Computed values

ordered TiIn0.8Ga0.2 [P4/mmm] (under uniaxial strain of +3% in the [110] direction, other dimensions fixed) was studied in r2SCAN (remark: doubtful), where its ΔE vs. the undeformed cell equals 7.902 meV atom⁻¹.

Sn5SiGe6 [P3m1] (under biaxial strain of -1% in the (0001) plane) was studied in PET-OMAD-S (machine-learned potential), where its ΔE vs. the undeformed cell equals 1.888 meV atom⁻¹ and its mean in-plane stress σ_∥ (positive = tensile) equals -1.127 GPa.

SnPb3Te4 [C2/m] (under biaxial strain of +1% in the (001) plane) was studied in r2SCAN, where its ΔE vs. the undeformed cell equals 1.771 meV atom⁻¹ and its mean in-plane stress σ_∥ (positive = tensile) equals 0.837 GPa.

Al2Ga4InSb7 [R3m] (under biaxial strain of -3% in the (0001) plane) was studied in PBEsol, where its ΔE vs. the undeformed cell equals 19.82 meV atom⁻¹ and its mean in-plane stress σ_∥ (positive = tensile) equals -3.675 GPa.